Calculated properties

Compound & Case & Theory & Remark & Result \\
\hline
Cu (fcc) sigma-7 (321)[$\bar{1}$11] symmetric tilt grain boundary with Zn solute & one solute atom per 0.96 nm² & RPBE & the same calculation in r2SCAN missed its lab check & minimum segregation energy over all sites, relative to a substitutional site in bulk Cu (negative if bound) -0.13 eV \\
chlorine segregated at the Cu(001)∥TiN(001) coincidence interface & substituting on the most compressed Cu site, one solute atom per 0.83 nm², matched at 13:9 surface cells, rotated by 33.7°, TiN strained by 1.5% and 1.5% & DFT-r2SCAN & not checked against measurements; an idealized interface, with no sites tried inside the TiN & solute segregation energy, referenced to a substitutional site in bulk Cu (negative values favour segregation) -0.52 eV \\
interfacial Co in the Cu(111)/two-layer graphene coincidence supercell & one solute atom per 0.66 nm², matched at 12:13 surface cells, rotated by 16.1°, graphene strained by -1.5% and -1.5% & r2SCAN+rVV10 & not checked against measurements; an idealized interface, with no sites tried inside the graphene & minimum segregation energy over all sites, relative to a substitutional site in bulk Cu (negative if bound) 0.01 eV \\
Si impurity at the coincidence interface of (111)-oriented Cu and (0001)-oriented Ru & one solute atom per 0.72 nm², matched at 13:12 surface cells, rotated by 16.1°, Ru strained by -2.7% and -2.7% & RPBE & not checked against measurements; an idealized interface, with no sites tried inside the Ru & minimum segregation energy over all sites, relative to a substitutional site in bulk Cu (negative if bound) -0.51 eV \\
S at the Cu(111)/Ta$_2$N(0001) coincidence interface (trigonal Ta$_2$N, Ta-terminated) & substituting for Cu 1.0 Å from the interface plane, one solute atom per 0.72 nm², matched at 13:9 surface cells, rotated by 13.9°, Ta2N strained by -1.2% and -1.2% & DFT-r2SCAN & not checked against measurements; an idealized interface, with no sites tried inside the Ta2N & solute segregation energy, referenced to a substitutional site in bulk Cu (negative values favour segregation) -0.54 eV \\
Au at the coincidence interface of Cu(111) with bcc Ta(110) & substituting on the most open Cu site, one solute atom per 0.78 nm², matched at 14:10 surface cells, rotated by 10.2°, Ta strained by 3.1% and -2.7% & DFT-r2SCAN & not checked against measurements; an idealized interface, with no sites tried inside the Ta & solute segregation energy, referenced to a substitutional site in bulk Cu (negative values favour segregation) -0.38 eV \\
chlorine segregated at the Cu(111)∥Al-terminated wz-AlN(0001) coincidence interface & most stable interstitial site, one solute atom per 0.72 nm², matched at 13:9 surface cells, rotated by 13.9°, AlN strained by -2.2% and -2.2% & DFT-r2SCAN & not checked against measurements; an idealized interface, with no sites tried inside the AlN & solute segregation energy, referenced to a substitutional site in bulk Cu (negative values favour segregation) -0.19 eV \\
Nb at the coincidence interface of Cu(111) with β-Si3N4(0001) & one solute atom per 0.50 nm², matched at 9:1 surface cells, rotated by 0°, Si3N4 strained by -0.3% and -0.3% & DFT-r2SCAN & not checked against measurements; an idealized interface, with no sites tried inside the Si3N4 & minimum segregation energy over all sites, relative to a substitutional site in bulk Cu (negative if bound) -0.67 eV \\
Pd at the coincidence interface of Cu(111) with N-terminated WC-type TaN(0001) & substituting on the most open Cu site, one solute atom per 0.66 nm², matched at 4:3 surface cells, rotated by 30°, TaN strained by -0.6% and -0.6% & DFT-r2SCAN & not checked against measurements; an idealized interface, with no sites tried inside the TaN & solute segregation energy, referenced to a substitutional site in bulk Cu (negative values favour segregation) -0.02 eV \\
Cr segregant at the O-terminated Cu(111)/α-Al$_2$O$_3$(0001) coincidence interface & substituting on the most open Cu site, one solute atom per 0.72 nm², matched at 13:4 surface cells, rotated by 13.9°, Al2O3 strained by -4.2% and -4.2% & DFT-r2SCAN & not checked against measurements; an idealized interface, with no sites tried inside the Al2O3; a lower, rearranged form isn't counted; the host has moments that may be an artifact & solute segregation energy, referenced to a substitutional site in bulk Cu (negative values favour segregation) -0.05 eV \\